Simulation summary

* CdPb2Cs3Br9 (No. 164): r2SCAN+rVV10 electrons per atom (filled shells, Cs 5p) 6.0, band centre from the valence band top (filled shells, Cs 5p) -7.48 eV, electrons per atom (filled shells, Pb 6s) 1.9, band centre from the valence band top (filled shells, Pb 6s) -6.53 eV, electrons per atom (filled shells, Pb 6p) 1.4, electrons per atom (filled shells, Cd 4d) 10
* Ga6NbHf (No. 123): r2SCAN states at Fermi level with spin-orbit coupling 0.16 per eV per atom
* Pt4PdRu (No. 123): HSE06 theoretical band gap 0.00 eV
* NiTaAs (No. 62): r2SCAN plasma frequency 2.24 eV, rms Fermi velocity 4.97 ×10⁵ m/s, resistivity times mean free path 49.5 ×10⁻¹⁶ Ω m², lowest plasma frequency 2.14 eV, highest plasma frequency 2.38 eV, resistivity times mean free path along best axis 45.5 ×10⁻¹⁶ Ω m²
* Sn7Pd2Sr3 (No. 65): r2SCAN states at the Fermi level per eV per atom of its element (Sr 4d) 0.36, states at the Fermi level per eV per atom of its element (Pd 4d) 0.22, states at the Fermi level per eV per atom of its element (Sn 5s) 0.074, states at the Fermi level per eV per atom of its element (Sn 5p) 0.45
* Sc4BSeS2 (No. 119): r2SCAN electrons per atom (filled shells, Sc 3d) 1.8, band centre from the Fermi level (filled shells, Sc 3d) -3.10 eV, electrons per atom (filled shells, B 2p) 2.8, band centre from the Fermi level (filled shells, B 2p) -1.30 eV, electrons per atom (filled shells, Se 4p) 4.7, band centre from the Fermi level (filled shells, Se 4p) -5.09 eV
* Ta2Ru5Si (Pbam): r2SCAN states at the Fermi level 0.51 per eV per atom
* C16H14ClNO3S (No. 1): r2SCAN+rVV10 shifted to the HSE06 gap onset of direct absorption at 1 per μm 3.40 eV, theoretical onset above band gap 0.12 eV, onset of direct absorption at 10 per μm 3.40 eV, direct absorption at 589 nm 0.00 per μm, efficiency of an ideal solar cell 0.5 μm thick by direct absorption 1.6 %
* Sr2Ag2RuO6 (C2/m): r2SCAN field gradient Vzz (Ag) -20.1 ×10²¹ V/m², field gradient's asymmetry (Ag) 0.09, field gradient Vzz (Sr) 6.60 ×10²¹ V/m², field gradient's asymmetry (Sr) 0.13, quadrupole coupling size (Sr) 48.7 MHz, highest NQR line (Sr) 8.10 MHz
* Sr2La4P3O2 (I4/mmm): r2SCAN+rVV10 absorption of a small sphere in water (400 to 700 nm) 9.1 μm²/μm³, absorption of a small sphere in water (700 to 1350 nm) 13 μm²/μm³
* Na6FeBr6Cl2 (Fm-3m): HSE06 theoretical band gap 3.89 eV
* Zn6AuAg2 (No. 12): r2SCAN absorption of a small sphere in water (400 to 700 nm) 15 μm²/μm³, absorption of a small sphere in water (700 to 1350 nm) 1.8 μm²/μm³
* CsCl-type ReTi: r2SCAN reflectance (450 nm) 47 %, reflectance (550 nm) 45 %, reflectance (633 nm) 43 %, reflectance (650 nm) 42 %
* Sr3Cu3Si (C2/m): r2SCAN volume 25.6 Å³ per atom
* C20H30N2O6P2 (No. 2): r2SCAN+rVV10 mean Bader charge (C) 0.11 e, mean Bader charge (H) 0.06 e, mean Bader charge (P) 3.61 e, mean Bader charge (O) -1.43 e, mean Bader charge (N) -1.30 e
* Rb2IrAgH6 (P-3m1): r2SCAN shifted to the HSE06 gap refractive index at 589 nm (across c) 1.84, refractive index at 589 nm (along c) 2.07
* VCoRbCl6 (No. 5): r2SCAN+U+rVV10 site moments (Co) 2.67 μB, site moments (V) -1.75 μB
* Pu2NiO8 (No. 12): r2SCAN+U theoretical band gap 1.68 eV
* AlRb2BS4 (No. 70): r2SCAN+rVV10 volume 25.6 Å³ per atom
* Ge8Te7Se (No. 160): r2SCAN+rVV10 hole mass (in the ab plane) 0.17 m_e, hole mass (along c) 0.23 m_e
* Pd4Nb5As4 (No. 87): r2SCAN reflectance (450 nm) 50 %, reflectance (550 nm) 51 %, reflectance (633 nm) 50 %, reflectance (650 nm) 51 %
* Au2Sc7Se2 (No. 44): r2SCAN plasma frequency 2.27 eV, rms Fermi velocity 2.48 ×10⁵ m/s, resistivity times mean free path 26.1 ×10⁻¹⁶ Ω m², lowest plasma frequency 1.00 eV, highest plasma frequency 3.63 eV, resistivity times mean free path along best axis 10.8 ×10⁻¹⁶ Ω m²
* RuPtCoO6 (No. 163): r2SCAN+U shear modulus 65.2 GPa, Young's modulus 170 GPa, Poisson ratio 0.30, density 7.80 g/cm³, hydrostatic bulk modulus 140 GPa, universal anisotropy index 0.88
* Ga2AuNi2 (No. 127): r2SCAN mean Bader charge (Ni) -0.27 e, mean Bader charge (Au) -0.40 e, mean Bader charge (Ga) 0.47 e